Calculated properties

According to r2SCAN+rVV10, hexafluoroacetylacetone (enol) adsorbed on hydroxylated bixbyite In2O3(111), with 3.4 bridging OH per nm² (adsorbed without dissociation, 0.56/nm²) (remark: at best metastable, as a reacted form is lower in r2SCAN+rVV10) has a surface preparation energy (distortion to the adsorption geometry) of 1.12 eV, a ΔE_def of the adsorbate of 1.99 eV, an interaction energy between the deformed adsorbate and the deformed surface of -4.75 eV and an adsorption energy contribution from nonlocal vdW correlation of -0.74 eV. According to r2SCAN+rVV10, CO₂ on clean monoclinic HfO₂(001) (adsorbed without dissociation, 0.95/nm²) (remark: the surface is metastable, as it has a lower form) has a surface preparation energy (distortion to the adsorption geometry) of 2.30 eV, a ΔE_def of the adsorbate of 2.77 eV, an interaction energy between the deformed adsorbate and the deformed surface of -7.37 eV, an adsorption energy contribution from nonlocal vdW correlation of -0.29 eV, a zero-point energy change upon adsorption (ΔZPE) of 0.08 eV and a highest harmonic vibrational frequency of the adsorbate of 1587 cm⁻¹. According to r2SCAN+rVV10, H₂ on clean GaAs(110) (adsorbed without dissociation, 0.74/nm²) has a surface preparation energy (distortion to the adsorption geometry) of 0.00 eV, a ΔE_def of the adsorbate of 0.00 eV, an interaction energy between the deformed adsorbate and the deformed surface of -0.08 eV, an adsorption energy contribution from nonlocal vdW correlation of -0.04 eV, a zero-point energy change upon adsorption (ΔZPE) of 0.05 eV and a highest harmonic vibrational frequency of the adsorbate of 4326 cm⁻¹. At the r2SCAN+rVV10 level, HNMe2 adsorbed on bare rutile GeO2(110) (adsorbed without dissociation, 0.93/nm²) shows a surface preparation energy (distortion to the adsorption geometry) of 0.67 eV, a ΔE_def of the adsorbate of 0.09 eV, an interaction energy between the deformed adsorbate and the deformed surface of -3.14 eV and an adsorption energy contribution from nonlocal vdW correlation of -0.39 eV. According to r2SCAN+rVV10, OH on clean NiO(100) (adsorbed without dissociation, 0.73/nm²) (remark: the gap nearly closes, so it's sensitive to the cell and method; no Hubbard U) has a surface preparation energy (distortion to the adsorption geometry) of 0.37 eV, a ΔE_def of the adsorbate of 0.00 eV, an interaction energy between the deformed adsorbate and the deformed surface of -2.27 eV, an adsorption energy contribution from nonlocal vdW correlation of -0.09 eV, a zero-point energy change upon adsorption (ΔZPE) of 0.11 eV and a highest harmonic vibrational frequency of the adsorbate of 3762 cm⁻¹. According to r2SCAN+rVV10, H₂O₂ on θ-TaN(0001) capped by one full layer of NH standing in for the next N layer (adsorbed without dissociation, 1.12/nm²) (remark: an idealized termination) has a surface preparation energy (distortion to the adsorption geometry) of 0.07 eV, a ΔE_def of the adsorbate of 0.01 eV, an interaction energy between the deformed adsorbate and the deformed surface of -0.55 eV, an adsorption energy contribution from nonlocal vdW correlation of -0.15 eV, a zero-point energy change upon adsorption (ΔZPE) of 0.05 eV and a highest harmonic vibrational frequency of the adsorbate of 3748 cm⁻¹. At the r2SCAN+rVV10 level, trisilylamine adsorbed on hydroxylated hexagonal La2O3(0001), with 10.0 OH per nm² (adsorbed without dissociation, 0.83/nm²) (remark: one of several forms of this termination; the surface is metastable, as it has a lower form; a bond of the surface opens) shows a surface preparation energy (distortion to the adsorption geometry) of 1.34 eV, a ΔE_def of the adsorbate of 2.63 eV, an interaction energy between the deformed adsorbate and the deformed surface of -5.25 eV and an adsorption energy contribution from nonlocal vdW correlation of -0.50 eV. At the r2SCAN+rVV10 level, MoO₂Cl₂ adsorption on the pristine WC(0001) slab with W termination (adsorbed without dissociation, 1.14/nm²) (remark: partly dissociated, with a bond stretched by over 18%; at best metastable, as a reacted form is lower in r2SCAN+rVV10) shows a surface preparation energy (distortion to the adsorption geometry) of 0.43 eV, a ΔE_def of the adsorbate of 4.35 eV, an interaction energy between the deformed adsorbate and the deformed surface of -9.20 eV, an adsorption energy contribution from nonlocal vdW correlation of -0.66 eV, a zero-point energy change upon adsorption (ΔZPE) of 0.02 eV and a highest harmonic vibrational frequency of the adsorbate of 721 cm⁻¹. At the r2SCAN+rVV10 level, MoO₂Cl₂ on the bare silver (111) surface (adsorbed without dissociation, 0.87/nm²) shows a surface preparation energy (distortion to the adsorption geometry) of 0.04 eV, a ΔE_def of the adsorbate of 1.80 eV, an interaction energy between the deformed adsorbate and the deformed surface of -2.80 eV, an adsorption energy contribution from nonlocal vdW correlation of -0.51 eV, a zero-point energy change upon adsorption (ΔZPE) of -0.01 eV and a highest harmonic vibrational frequency of the adsorbate of 924 cm⁻¹. According to r2SCAN+rVV10, RuCp2 adsorbed on graphite(0001) (adsorbed without dissociation, 0.77/nm²) has a surface preparation energy (distortion to the adsorption geometry) of 0.00 eV, a ΔE_def of the adsorbate of 0.00 eV, an interaction energy between the deformed adsorbate and the deformed surface of -0.55 eV and an adsorption energy contribution from nonlocal vdW correlation of -0.44 eV. According to r2SCAN+rVV10, CF₄ on the bare platinum (111) surface (adsorbed without dissociation, 0.94/nm²) has a surface preparation energy (distortion to the adsorption geometry) of 0.00 eV, a ΔE_def of the adsorbate of 0.00 eV, an interaction energy between the deformed adsorbate and the deformed surface of -0.27 eV, an adsorption energy contribution from nonlocal vdW correlation of -0.20 eV, a zero-point energy change upon adsorption (ΔZPE) of 0.01 eV and a highest harmonic vibrational frequency of the adsorbate of 1242 cm⁻¹. At the r2SCAN+rVV10 level, octafluorocyclobutane adsorbed on Ge(100)-(2×1), with one H on each dimer atom (coverage 0.78 per nm², intact) shows a surface preparation energy (distortion to the adsorption geometry) of 0.01 eV, a ΔE_def of the adsorbate of 0.01 eV, an interaction energy between the deformed adsorbate and the deformed surface of -0.33 eV and an adsorption energy contribution from nonlocal vdW correlation of -0.27 eV. At the r2SCAN+rVV10 level, GeH4 adsorbed on hydroxylated wurtzite ZnO(0001), with 5.6 bridging OH per nm² (coverage 0.92 per nm², intact) (remark: the slab has an unscreened polarization field) shows a surface preparation energy (distortion to the adsorption geometry) of 0.01 eV, a ΔE_def of the adsorbate of 0.00 eV, an interaction energy between the deformed adsorbate and the deformed surface of -0.40 eV, an adsorption energy contribution from nonlocal vdW correlation of -0.20 eV, a zero-point energy change upon adsorption (ΔZPE) of 0.03 eV and a highest harmonic vibrational frequency of the adsorbate of 2155 cm⁻¹. At the r2SCAN+rVV10 level, WF₆ on hydroxylated monoclinic ZrO₂(001) with 7.5 bridging OH per nm² (adsorbed without dissociation, 0.93/nm²) (remark: at best metastable, as a reacted form is lower in r2SCAN+rVV10) shows a surface preparation energy (distortion to the adsorption geometry) of 1.17 eV, a ΔE_def of the adsorbate of 2.77 eV, an interaction energy between the deformed adsorbate and the deformed surface of -5.52 eV and an adsorption energy contribution from nonlocal vdW correlation of -0.46 eV. At the r2SCAN+rVV10 level, CF₄ adsorption on the pristine TiN(111) slab with Ti termination (adsorbed without dissociation, 1.08/nm²) (remark: the slab's magnetism is unchecked; the slab's magnetism is probably much exaggerated) shows a surface preparation energy (distortion to the adsorption geometry) of 0.00 eV, a ΔE_def of the adsorbate of 0.00 eV, an interaction energy between the deformed adsorbate and the deformed surface of -0.16 eV, an adsorption energy contribution from nonlocal vdW correlation of -0.13 eV, a zero-point energy change upon adsorption (ΔZPE) of 0.00 eV and a highest harmonic vibrational frequency of the adsorbate of 1244 cm⁻¹. According to r2SCAN+rVV10, HBr on amorphous Si₃N₄ with fluorine at 4.3 per nm² and NH at 4.3 per nm² (adsorbed without dissociation, 0.86/nm²) (remark: one small patch, and a learned potential made the glass; the surface is metastable, as it has a lower form; at best metastable, as a reacted form is lower in r2SCAN+rVV10) has a surface preparation energy (distortion to the adsorption geometry) of 0.03 eV, a ΔE_def of the adsorbate of 0.05 eV, an interaction energy between the deformed adsorbate and the deformed surface of -0.48 eV, an adsorption energy contribution from nonlocal vdW correlation of -0.13 eV, a zero-point energy change upon adsorption (ΔZPE) of 0.04 eV and a highest harmonic vibrational frequency of the adsorbate of 1909 cm⁻¹. At the r2SCAN+rVV10 level, ZrCl₄ on alpha-cristobalite SiO₂(101) bearing 4.9 surface Cl per nm² (adsorbed without dissociation, 0.61/nm²) shows a surface preparation energy (distortion to the adsorption geometry) of 0.05 eV, a ΔE_def of the adsorbate of 0.11 eV, an interaction energy between the deformed adsorbate and the deformed surface of -0.55 eV, an adsorption energy contribution from nonlocal vdW correlation of -0.34 eV, a zero-point energy change upon adsorption (ΔZPE) of 0.01 eV and a highest harmonic vibrational frequency of the adsorbate of 414 cm⁻¹. According to r2SCAN+rVV10, GaEt3 adsorbed on chlorinated rutile TiO2(110), with 2.6 terminal Cl and 2.6 bridging Cl per nm² (adsorbed without dissociation, 0.87/nm²) (remark: at best metastable, as a reacted form is lower in r2SCAN+rVV10) has a surface preparation energy (distortion to the adsorption geometry) of 0.36 eV, a ΔE_def of the adsorbate of 0.44 eV, an interaction energy between the deformed adsorbate and the deformed surface of -2.07 eV and an adsorption energy contribution from nonlocal vdW correlation of -0.68 eV. According to r2SCAN+rVV10, acetylacetone (enol) adsorbed on AlN(0001), with OH on three in four of the top Al atoms and H2O on the rest (coverage 1.00 per nm², intact) (remark: the slab has an unscreened polarization field; the surface is metastable, as it has a lower form) has a surface preparation energy (distortion to the adsorption geometry) of 0.07 eV, a ΔE_def of the adsorbate of 0.01 eV, an interaction energy between the deformed adsorbate and the deformed surface of -0.75 eV and an adsorption energy contribution from nonlocal vdW correlation of -0.35 eV. At the r2SCAN+rVV10 level, CH₄ adsorbed on the Cu(100)-c(2×2)-Cl adlayer surface (θ_Cl = 0.5 ML, 4-fold hollow sites) (adsorbed without dissociation, 0.99/nm²) shows a surface preparation energy (distortion to the adsorption geometry) of 0.00 eV, a ΔE_def of the adsorbate of 0.00 eV, an interaction energy between the deformed adsorbate and the deformed surface of -0.13 eV, an adsorption energy contribution from nonlocal vdW correlation of -0.09 eV, a zero-point energy change upon adsorption (ΔZPE) of 0.02 eV and a highest harmonic vibrational frequency of the adsorbate of 3144 cm⁻¹. According to r2SCAN+rVV10, CF₂ on the bare gold (111) surface (adsorbed without dissociation, 0.86/nm²) (remark: the real surface's reconstruction is left out) has a surface preparation energy (distortion to the adsorption geometry) of 0.24 eV, a ΔE_def of the adsorbate of 0.04 eV, an interaction energy between the deformed adsorbate and the deformed surface of -1.69 eV, an adsorption energy contribution from nonlocal vdW correlation of -0.23 eV, a zero-point energy change upon adsorption (ΔZPE) of 0.07 eV and a highest harmonic vibrational frequency of the adsorbate of 1070 cm⁻¹. At the r2SCAN+rVV10 level, CoCp2 adsorbed on Si(100)-(2×1), with one F on each dimer atom (adsorbed without dissociation, 0.85/nm²) (remark: the gap nearly closes, so it's sensitive to the cell and method) shows a surface preparation energy (distortion to the adsorption geometry) of 0.07 eV, a ΔE_def of the adsorbate of 0.10 eV, an interaction energy between the deformed adsorbate and the deformed surface of -1.28 eV and an adsorption energy contribution from nonlocal vdW correlation of -0.41 eV. At the r2SCAN+rVV10 level, NH2 adsorbed on bare TiC(100) (coverage 0.82 per nm², intact) shows a surface preparation energy (distortion to the adsorption geometry) of 0.40 eV, a ΔE_def of the adsorbate of 0.02 eV, an interaction energy between the deformed adsorbate and the deformed surface of -2.70 eV, an adsorption energy contribution from nonlocal vdW correlation of -0.15 eV, a zero-point energy change upon adsorption (ΔZPE) of 0.22 eV and a highest harmonic vibrational frequency of the adsorbate of 3432 cm⁻¹. According to r2SCAN+rVV10, SiH3(NMe2) adsorbed on bare InAs(110) (adsorbed without dissociation, 0.64/nm²) has a surface preparation energy (distortion to the adsorption geometry) of 0.19 eV, a ΔE_def of the adsorbate of 0.21 eV, an interaction energy between the deformed adsorbate and the deformed surface of -1.40 eV and an adsorption energy contribution from nonlocal vdW correlation of -0.38 eV. According to r2SCAN+rVV10, CO on 4H-polytype SiC(0001̄) whose top C atoms each carry one H (adsorbed without dissociation, 1.02/nm²) has a surface preparation energy (distortion to the adsorption geometry) of 0.00 eV, a ΔE_def of the adsorbate of 0.00 eV, an interaction energy between the deformed adsorbate and the deformed surface of -0.10 eV, an adsorption energy contribution from nonlocal vdW correlation of -0.08 eV, a zero-point energy change upon adsorption (ΔZPE) of 0.01 eV and a highest harmonic vibrational frequency of the adsorbate of 2187 cm⁻¹. According to r2SCAN+rVV10, SiH2(NEt2)2 adsorbed on bare Ta(110) (adsorbed without dissociation, 0.81/nm²) (remark: at best metastable, as a reacted form is lower in r2SCAN+rVV10) has a surface preparation energy (distortion to the adsorption geometry) of 0.61 eV, a ΔE_def of the adsorbate of 2.16 eV, an interaction energy between the deformed adsorbate and the deformed surface of -6.19 eV and an adsorption energy contribution from nonlocal vdW correlation of -0.97 eV. At the r2SCAN+rVV10 level, N adatom on clean Re(0001) (coverage of 0.95 nm⁻²) shows a surface preparation energy (distortion to the adsorption geometry) of 0.23 eV, an interaction energy between the deformed adsorbate and the deformed surface of -6.72 eV, an adsorption energy contribution from nonlocal vdW correlation of -0.13 eV, a zero-point energy change upon adsorption (ΔZPE) of 0.09 eV and a highest harmonic vibrational frequency of the adsorbate of 609 cm⁻¹. According to r2SCAN+rVV10, RuCpEt(CO)2 adsorbed on bare β-Mo2N(001) (adsorbed without dissociation, 0.69/nm²) (remark: partly dissociated, with a bond stretched by over 18%; the surface is metastable, as it has a lower form) has a surface preparation energy (distortion to the adsorption geometry) of 1.09 eV. According to r2SCAN+rVV10, B₂H₆ on clean Cu₂O(111) (adsorbed without dissociation, 0.81/nm²) (remark: at best metastable, as a reacted form is lower in r2SCAN+rVV10) has a surface preparation energy (distortion to the adsorption geometry) of 0.28 eV, a ΔE_def of the adsorbate of 0.13 eV, an interaction energy between the deformed adsorbate and the deformed surface of -1.20 eV and an adsorption energy contribution from nonlocal vdW correlation of -0.20 eV. At the r2SCAN+rVV10 level, N adatom on clean Ru(101̄0) (coverage of 1.09 nm⁻²) shows a surface preparation energy (distortion to the adsorption geometry) of 0.17 eV, an interaction energy between the deformed adsorbate and the deformed surface of -5.81 eV, an adsorption energy contribution from nonlocal vdW correlation of -0.13 eV, a zero-point energy change upon adsorption (ΔZPE) of 0.09 eV and a highest harmonic vibrational frequency of the adsorbate of 572 cm⁻¹. At the r2SCAN+rVV10 level, Zr(NEtMe)4 adsorbed on hydroxylated β-Ga2O3(010), with 5.8 terminal OH and 5.8 bridging OH per nm² (adsorbed without dissociation, 0.49/nm²) (remark: at best metastable, as a reacted form is lower in r2SCAN+rVV10) shows a surface preparation energy (distortion to the adsorption geometry) of 0.14 eV, a ΔE_def of the adsorbate of 0.57 eV, an interaction energy between the deformed adsorbate and the deformed surface of -2.36 eV and an adsorption energy contribution from nonlocal vdW correlation of -0.98 eV. According to r2SCAN+rVV10, Zr(NMe2)4 adsorbed on GaN(0001), with NH2 on three in four of the top Ga atoms and NH3 on the rest (adsorbed without dissociation, 0.95/nm²) (remark: the slab has an unscreened polarization field) has a surface preparation energy (distortion to the adsorption geometry) of 0.02 eV, a ΔE_def of the adsorbate of 0.27 eV, an interaction energy between the deformed adsorbate and the deformed surface of -1.07 eV and an adsorption energy contribution from nonlocal vdW correlation of -0.72 eV.